First-principles data

## Sc2RuCo (space group #123), (110) surface plane, t_film = 8.8 Å
r2SCAN meta-GGA results
avg. NN distance r_NN: 2.628 angstrom
slab thickness between the outermost nuclei: 6.662 angstrom
minimum interatomic distance: 2.547 angstrom

## Mg3Sc4Cu (space group P4/mmm), (110) surface, 4.6 Å film
r2SCAN meta-GGA results
avg. NN distance r_NN: 2.843 angstrom
slab thickness between the outermost nuclei: 3.754 angstrom
minimum interatomic distance: 2.557 angstrom

## trititanium aluminide (space group #194), (10-11) surface plane, t_film = 13.5 Å
r2SCAN meta-GGA results
avg. NN distance r_NN: 2.766 angstrom
slab thickness between the outermost nuclei: 12.84 angstrom
minimum interatomic distance: 2.699 angstrom

## WCr, (001) slab, ~13 Å thick ({110} of the parent cubic lattice), outermost Cr replaced by Mn
DFT (PBEsol) results
avg. NN distance r_NN: 2.533 angstrom
thickness t measured between outermost atomic centres: 10.55 angstrom
distance from a substituted site to the nearest host atom in the film: 2.441 angstrom

## Rb2In2As2O (space group C2/m), (010) surface, 8.6 Å film
HSE06 hybrid DFT results
avg. NN distance r_NN: 2.462 angstrom
slab thickness between the outermost nuclei: 6.733 angstrom
minimum interatomic distance: 2.023 angstrom

## FeCoZn (space group #107), (110) surface plane, t_film = 10.1 Å
r2SCAN meta-GGA results
avg. NN distance r_NN: 2.391 angstrom
slab thickness between the outermost nuclei: 8.582 angstrom
minimum interatomic distance: 2.282 angstrom

## CuSn2 (space group #225), (111) surface plane, t_film = 11.1 Å
r2SCAN meta-GGA results
avg. NN distance r_NN: 2.745 angstrom
slab thickness between the outermost nuclei: 9.262 angstrom
minimum interatomic distance: 2.711 angstrom

## Y6RuRh5 (space group #65), (010) surface plane, t_film = 14.3 Å
r2SCAN meta-GGA results
avg. NN distance r_NN: 2.885 angstrom
slab thickness between the outermost nuclei: 12.13 angstrom
minimum interatomic distance: 2.772 angstrom

## TiV3 (space group P4/nmm), (100) surface, 8.9 Å film
r2SCAN meta-GGA results
avg. NN distance r_NN: 2.526 angstrom
slab thickness between the outermost nuclei: 7.481 angstrom
minimum interatomic distance: 2.394 angstrom

## LaY3In2 (space group #26), (110) surface plane, t_film = 4.7 Å
DFT (PBEsol) results
avg. NN distance r_NN: 3.097 angstrom
slab thickness between the outermost nuclei: 3.342 angstrom
minimum interatomic distance: 2.994 angstrom

## disodium peroxide (space group #194), (11-20) surface plane, t_film = 7.4 Å
HSE06 hybrid DFT results
avg. NN distance r_NN: 1.885 angstrom
slab thickness between the outermost nuclei: 5.985 angstrom
minimum interatomic distance: 1.500 angstrom

## RhPtPd4 (space group #12), (001) surface plane, t_film = 12.6 Å
r2SCAN meta-GGA results
avg. NN distance r_NN: 2.661 angstrom
slab thickness between the outermost nuclei: 11.95 angstrom
minimum interatomic distance: 2.626 angstrom